- Ge$_{3}$Si$_{5}$Sn$_{2}$ (space group R3m), -0.75% biaxial strain in the (0001) plane: DFT (PBEsol) density of states within about 0.2 eV of the Fermi level 0.070 states/eV per atom
- Co$_{2}$Cu (space group P$\bar{3}$m1), +3% biaxial strain in the (0001) plane, other dimensions held: DFT (PBEsol) density of states within about 0.2 eV of the Fermi level 0.739 states/eV per atom, mean Fermi velocity 3.722 10⁵ m/s, spin polarisation near the Fermi level -55.60 %, largest spin moment on one atom 1.636 μB, energy relative to the unstrained cell 28.06 meV/atom, mean in-plane stress, positive in tension 13.10 GPa
- AuInSn (space group Cm), +3% biaxial strain in the (001) plane: DFT (r2SCAN) density of states within about 0.2 eV of the Fermi level 0.327 states/eV per atom, energy relative to the unstrained cell 11.53 meV/atom, mean in-plane stress, positive in tension 2.620 GPa
- Te (space group Pm$\bar{3}$m), -0.75% biaxial strain in the (110) plane: DFT (PBEsol) density of states within about 0.2 eV of the Fermi level 0.562 states/eV per atom, energy relative to the unstrained cell 1.002 meV/atom, mean in-plane stress, positive in tension -0.660 GPa
- CdCu$_{3}$O$_{4}$ (space group Pm): revTPSS density of states within about 0.2 eV of the Fermi level 0.694 states/eV per atom
- Co$_{2}$RuSi$_{6}$ (space group Immm): DFT (LDA) density of states within about 0.2 eV of the Fermi level 0.439 states/eV per atom
- CNNb$_{2}$ (space group R$\bar{3}$m), +1% biaxial strain in the (10-10) plane: DFT (PBEsol) density of states within about 0.2 eV of the Fermi level 0.318 states/eV per atom, mean Fermi velocity 7.292 10⁵ m/s, energy relative to the unstrained cell 3.905 meV/atom, mean in-plane stress, positive in tension 5.916 GPa
- Fe2Co4InSi (space group R-3m): DFT (r2SCAN) density of states within about 0.2 eV of the Fermi level 0.162 states/eV per atom, spin polarisation near the Fermi level 88.47 %, largest spin moment on one atom 2.998 μB
- beta-Ge$_{2}$Mo (space group I4/mmm), -0.5% biaxial strain in the (001) plane: DFT (PBEsol) density of states within about 0.2 eV of the Fermi level 0.241 states/eV per atom, mean Fermi velocity 4.053 10⁵ m/s, energy relative to the unstrained cell 1.046 meV/atom, mean in-plane stress, positive in tension -2.087 GPa
- AlCo$_{2}$Si$_{2}$ (space group P$\bar{3}$m1): DFT (PBE) density of states within about 0.2 eV of the Fermi level 0.290 states/eV per atom
- AlN$_{2}$Ni$_{6}$Tl (space group P4/mmm): DFT (LDA) density of states within about 0.2 eV of the Fermi level 0.565 states/eV per atom
- CrS$_{4}$Ta (space group Cmmm), on the lattice of CrTaSe4: DFT (PBEsol) density of states within about 0.2 eV of the Fermi level 0.428 states/eV per atom, spin polarisation near the Fermi level 73.79 %, largest spin moment on one atom 2.765 μB
- C$_{2}$NbTi (space group R$\bar{3}$m): DFT (PBE) density of states within about 0.2 eV of the Fermi level 0.325 states/eV per atom, mean Fermi velocity 6.031 10⁵ m/s
- CuMn$_{2}$NiSb$_{2}$ (space group R3m), +1.6% uniaxial strain along [0001], other dimensions held: DFT (PBE) density of states within about 0.2 eV of the Fermi level 0.331 states/eV per atom, spin polarisation near the Fermi level 9.16 %, largest spin moment on one atom 4.016 μB
- CuSe$_{2}$Zn (space group Pmc2$_{1}$), on the lattice of CuZnS2: DFT (PBEsol) density of states within about 0.2 eV of the Fermi level 0.457 states/eV per atom
- rock salt AlAs: WC density of states within about 0.2 eV of the Fermi level 0.396 states/eV per atom, mean Fermi velocity 7.404 10⁵ m/s